Computed values

At the HSE06 level, CdPb4S4Se (R3m) (+0.75% uniaxial strain along [11-20]) shows a calculated E$_{g}$^dir of 1.026 eV.